We ran PBEsol ΔSCF on HSE06 geometries on an O atom (bonded to 2 Si at 1.65 Å with an angle of 150°; 3.8 Å from the defect's centre; 0.2 Å into the Si0.75Ge0.25 from the interface) at interstitial H (charge +1; 3.8 Å into the Si0.75Ge0.25 from the interface) in a stack of SiO2 on Si0.75Ge0.25(001) strained to Si (remark: atoms' shifts narrowly missed their lab check; one small model of the interface; the alloy is an ordered stand-in) and found that its defect-induced shift in the O 1s binding energy of the same atom is 0.35 eV, its initial-state part of the defect-induced O 1s BE shift (same atom, with vs. without the defect) is 0.39 eV and its contribution of final-state screening to the oxygen 1s XPS shift compared with the same atom without the defect is -0.04 eV. When the etch step (*Si)2SiCl2 + HCl(g) → (*Si)SiCl3 + *SiH (HCl breaking the Si-Si back bond; once the site has reacted with 1 HCl) on Si(111) with one H on each top Si atom (1.15 nm^2 surface supercell) is calculated with transition-state theory on ωB97M-V//r2SCAN+rVV10 (remark: r2SCAN+rVV10 missed its lab check on barriers), the log10 of the rate per vacant site in s⁻¹ for barrier crossing from the gas phase, 1 Torr and 25 °C is -27.3, the log10 of the rate per vacant site in s⁻¹ for barrier crossing from the gas phase, 1 Torr and 250 °C is -14.3, the log10 of the rate per vacant site in s⁻¹ for barrier crossing from the gas phase, 1 Torr and 600 °C is -7.3, the lg(k/s⁻¹) at 25 °C, reactant already adsorbed is -20.9 and the lg(k/s⁻¹) at 250 °C, reactant already adsorbed is -6.9. When the aqueous cleavage of the Si-H bond of Si(GeH3)F2-H (a cluster model of SiGe) by HF (3 further explicit waters, etchant at 1 mol/L, associative path) is calculated with PBE0-D3(BJ)/SMD//B3LYP-D4 (remark: this method missed its lab check), the Gibbs free energy of the reactant complex relative to the separated reactants at 25 °C is 29.8 kJ mol⁻¹, the free energy of the adduct intermediate relative to the isolated reactants at 25 °C is 16.7 kJ mol⁻¹, the G_rel of the second TS (Si–H bond rupture with H transfer, 25 °C, zero at the isolated reactants) is 50.3 kJ mol⁻¹ and the relative Gibbs energy of the post-reaction complex (25 °C, separated reactants as zero) is -61.5 kJ mol⁻¹. We ran r2SCAN with half a core hole on an O atom (neighbours In at 2.12 Å (which has 5 O), In at 2.13 Å (5 O), In at 2.19 Å (6 O), In at 2.26 Å (6 O)) in amorphous In2O3 (quenched structure 4, no defects, broadening of 1 eV, energy axis shifted so the ZnO peak matches experiment) (remark: not checked against measurements; a learned potential made the glass) and found that its σ_peak (O K-edge absorption, 1st of 3 peaks) is 1.10 Mb, its O K-edge XANES peak height (absolute cross section, 2nd of 3 peaks) is 1.06 Mb and its oxygen K-edge X-ray absorption cross section at peak 3 of 3 is 0.36 Mb. When Ca on In's site in ZnInGaO4 in R3m (ordered model, charge -1, no free-carrier scattering, 1e20 defects/cm³) is calculated with HSE06 (partly with r2SCAN force constants) + T-matrix and Boltzmann transport (remark: the same calculation in r2SCAN missed its lab check on dopants that give free carriers; the defect's scattering is probably a little low; the real, disordered material conducts heat much less well), the average phonon-defect scattering rate at 0.5 THz due to force-constant changes only is 0.0040 ns⁻¹, the average phonon-defect scattering rate at 1 THz due to force-constant changes only is 0.057 ns⁻¹, the average phonon-defect scattering rate at 1.5 THz due to force-constant changes only is 0.27 ns⁻¹, the average phonon-defect scattering rate at 2 THz due to force-constant changes only is 13 ns⁻¹, the average phonon-defect scattering rate at 3 THz due to force-constant changes only is 25 ns⁻¹ and the average phonon-defect scattering rate at 4 THz due to force-constant changes only is 15 ns⁻¹. When MgAg2Zn in Fm-3m, No. 225 (r2SCAN-relaxed structure) is calculated with r2SCAN + Boltzmann transport with a constant relaxation time (remark: this method missed its lab check on Hall coefficients for a constant mean free path), the weak-field ordinary Hall coefficient at 295 K is 0.206 ×10⁻¹⁰ m³/C. When the rupture of the B–O linkage in [B(OH)2F-OSiH3]⁻, a molecular cluster model of borosilicate glass, on reaction with OH⁻ under aqueous conditions (explicit solvation by 3 extra waters, 1 molar etchant, dissociative channel) is calculated with r2SCAN-D4/SMD//B3LYP-D4 (remark: this method missed its lab check; the change with temperature is unreliable; continuum solvation is poor at so high a charge), the log10 of the Eyring rate constant per bond (s⁻¹) at 80 °C and 1 M etchant is 1.8. We ran transition-state theory on ωB97M(2)//PBE0-D3(BJ) on the gas-phase reaction RuHF4 → RuF3 + HF (remark: not checked against measurements; a lower saddle may have been missed) and found that its log10 k∞ (s⁻¹) at 200 °C is 6.4, its log10 k∞ (s⁻¹) at 300 °C is 7.7 and its log10 k∞ (s⁻¹) at 400 °C is 8.6. We ran rev-vdW-DF2//r2SCAN+rVV10 on the reaction C2H3O* → CH3* + CO* at a full inhibitor layer of acetic acid (bound by AcOH → C2H3O* + O* + ½ H2; 3.9 per nm²) on bare Mo(110) (1.54 nm² cell) (remark: r2SCAN+rVV10 missed its lab check on layers' densities and losses) and found that its activation energy E_a is 1.31 eV. We ran ωB97M-V/C-PCM//B3LYP-D4 on the aqueous reaction H2O2 + Si(OH)2(GeH3)2 → Si(OH)2(OOH)(GeH3) + GeH4 (undissociated molecules at 1 mol/L in pure water, no explicit solvent) (remark: checked against only a few measurements) and found that its change in Gibbs energy on reaction at 25 °C is -90.4 kJ mol⁻¹. When the gas-phase dissociative ionization e⁻ + SiMe(NMe2)2 → SiMe(NMe2) + NMe2⁺ + 2 e⁻ is calculated with PBE0-D3(BJ)//ωB97X-D3(BJ) (remark: not checked against measurements; a ground state's spin is unsure; the ion is taken intact, though it has a lower isomer), the thermodynamic threshold energy at 0 K is 10.96 eV. When trimethylaluminium adsorbed on clean W(110) (1.13 nm² supercell, gas pressure 10 Pa) is calculated with transition-state theory on optB88-vdW//r2SCAN+rVV10 (remark: not checked against measurements), the lg θ_eq for molecular adsorption at 250 °C, with no reactions considered is -0.1. When O migration by the interstitial mechanism in Mo3Al in Pm-3n is calculated with PBEsol on rescaled r2SCAN geometries (remark: not checked against measurements), the migration energy for three-dimensional diffusion excluding zero-point energy is 0.36 eV and the ZPE-corrected 3D migration barrier (ZPE from r2SCAN) is 0.33 eV. When pyrrole adsorbed on hydroxylated anatase TiO2(001), with 4.7 terminal OH per nm² (coverage 0.78 per nm², intact) is calculated with HSE06-D3//r2SCAN+rVV10 (remark: not checked against measurements; the real surface's reconstruction is left out), the electronic adsorption energy ΔE_ads, exothermic negative is -0.76 eV. We ran HSE06 on r2SCAN geometries on a Zn atom (with a share of the trapped electrons; neighbours O at 2.00, 2.01 and 2.28 Å; nearest metal Zn at 2.59 Å; 1.69 Å from the defect) at an O vacancy (charge 0; the missing O was bonded to 1 In and 3 Zn; nearest metals Zn at 1.7 Å, Zn at 1.9 Å, In at 2.2 Å, Zn at 2.4 Å and Zn at 3.1 Å) in amorphous In-Zn oxide (In:Zn = 1:3) (remark: such values missed their lab check; a learned potential made the glass; it may ionize in a larger cell) and found that its ⁶⁷Zn quadrupole coupling C_Q (eQV_zz/h) is 20.9 MHz and its asymmetry η_Q of the quadrupole coupling tensor is 0.49. When the gas-phase dissociative electron attachment e⁻ + TaEtCl2 → TaCl2 + C2H5⁻ is calculated with r2SCAN-D4//ωB97X-D3(BJ) (remark: not checked against measurements; a ground state's spin is unsure), the thermodynamic threshold energy at 0 K is 3.18 eV.